First-principles data

wurtzite-phase AlN(0001) capacitor with SrO-terminated SrRuO$_{3}$(001) top and bottom electrodes shorted together, 8 cation planes thick, cubic perovskite SrRuO3 strained to fit the film, abrupt single-domain model | RPBE on r²SCAN+rVV10 geometries (remark: not checked against measurements; an electrode reconstructed; carriers spilled into the film in r2SCAN+rVV10, so barriers and fields reflect a pinned band edge, not the interface) | out-of-plane electric field in the film (negative if it opposes the polarization): -27.0 MV/cm
H$_{3}$PO$_{4}$-promoted aqueous-phase hydrolysis of the Si-N linkage in the Si(NH$_{2}$)$_{3}$-NHCH$_{3}$ cluster representing SiCN, 3 further explicit waters, etchant at 1 mol/L, associative path | r²SCAN-D4/SMD//B3LYP-D4 (remark: this method missed its lab check; the change with temperature is unreliable; probably overstates the barrier, as another protonated group would leave first; another path, with a much lower barrier, may be taken instead; ωB97M-V's Si-N barriers are far below those from measured etch rates) | log10 of the Eyring rate per bond in s⁻¹ (80 °C, 1 mol/L of etchant): 6.3 | log10 of the Eyring rate per bond in s⁻¹ (160 °C, 1 mol/L of etchant): 7.7
product complex of the gas-phase protolysis Ir(MeCp)(chd) + CH3OH → Ir(CH3O)(chd) + MeCpH, singlet; MeCpH: 1-methylcyclopentadiene, chd: 1,3-cyclohexadiene | PW6B95-D3(BJ)//ωB97X-D3(BJ) (remark: not checked against measurements) | enthalpy at 298 K relative to the separated reactants: 91.5 kJ/mol
TiO$_{2}$ (anatase, 16 f.u.) with Ti partially replaced by 1 Al and 1 Ta, lowest arrangement found, stress-free, space group Pmm2, the ideal anatase cell's axes a ≤ b | PBEsol (remark: not checked against measurements; includes local shifts around the defects) | mean polar displacement of Ti along a: 0.000 Å | mean polar displacement of Ti along b: 0.000 Å | mean polar displacement of Ti along c: 0.004 Å | ionic polarization from formal charges: 0.6 μC/cm²
N_2O≡Si dangling bond near the Si(001)/Si$_{4}$O$_{5}$N$_{2}$ interface, 4.1 Å into the amorphous Si4O5N2 from interface 1, total charge 0, reaction: Si-Cl + H2O → Si-OH + HCl | HSE06 + transition-state theory with a kT/h prefactor (remark: one path at one site in one model; an end point may not be fully relaxed; the path dips below its start; not checked against measurements) | log10 of the zero-point-corrected forward rate per second (at 125 °C): 4.2 | log10 of the zero-point-corrected forward rate per second (at 400 °C): 8.0
Si (Fd-3m, #227), ordered alloy with O on 1 of 16 Si sites, neutral Si15O cell of symmetry Imm2, in shear on (111) along [11-2], other stresses relaxed | r2SCAN (remark: the cell distorts with no load, and only one orientation of that was followed) | strain normal to the plane (at 1.4% shear strain): 0.0 % | strain normal to the plane (at 3.5% shear strain): 0.0 % | strain normal to the plane (at 7% shear strain): 0.1 % | strain normal to the plane (at 10.5% shear strain): 0.1 % | strain normal to the plane (at 14% shear strain): 0.1 % | strain normal to the plane (at 17.5% shear strain): 0.0 %
a-HfO$_{2}$/a-InGaZn$_{4}$O$_{7}$ stack, Hf atom (bonded to 8 O at 2.03 to 2.75 Å; 3.7 Å into the amorphous HfO2 from the interface) in a stack | HSE06 (remark: one small model of the interface) | intrinsic-atomic-orbital (IAO) charge of Hf (ground state): 1.58 e
2H-WS2 (P63/mmc) with Nb on 12.5% of the W sites (2.3×10²¹ cm⁻³), bulk layered crystal, periodic array of neutral dopants, at the undoped r2SCAN+rVV10 lattice, no spin-orbit coupling | r²SCAN on r²SCAN+rVV10 geometries (remark: the same calculation in HSE06 missed its lab check) | theoretical change in the band gap (undoped host with as many holes in jellium): 0.021 eV | optical effective mass (undoped host with as many holes in jellium): 0.862 m_e | unscreened plasma energy (undoped host with as many holes in jellium): 1.92 eV
dissociative ionization of gaseous BiCl$_{2}$ into BiCl + Cl⁺ + 2 e⁻ by electron impact | ωB97M-V//ωB97X-D3(BJ) (remark: not checked against measurements) | thermochemical threshold energy at 0 K: 15.74 eV
gallium zinc oxide (amorphous, 1 Ga per 2 Zn), H atom (neighbours Zn at 1.74 Å (which has 4 O), Zn at 1.83 Å (4 O), Zn at 1.87 Å (4 O); nearest O at 2.28 and 2.35 Å) at interstitial H (charge 0; as H on metal; nearest metals Zn at 1.7 Å, Zn at 1.8 Å, Zn at 1.9 Å, Zn at 2.8 Å and Zn at 3.5 Å) | HSE06 on r²SCAN geometries (remark: a learned potential made the glass; the structure isn't a minimum in HSE06; this form is never the stable one in HSE06) | isotropic ¹H hyperfine coupling: 693 MHz | principal ¹H hyperfine value (smallest in size): 691 MHz | principal ¹H hyperfine value (middle in size): 693 MHz | principal ¹H hyperfine value (largest in size): 696 MHz
second transition state in the aqueous cleavage of the Si-H bond of SiH-H on an edge of a ten-atom cage cut from silicon and capped with H, as on a (100) face (a cluster model of silicon) by OH⁻, 3 further explicit waters, etchant at 1 mol/L, associative path; at this point: Si-H breaks | B3LYP-D4/C-PCM | Si-H distance (bond to the leaving group): 2.562 Å | magnitude of the imaginary frequency: 102 cm-1
gaseous LaBr | ωB97M(2)//PBE0-D3(BJ) (remark: a ground state's spin is unsure) | energy of the triplet relative to the singlet: 11.1 kJ/mol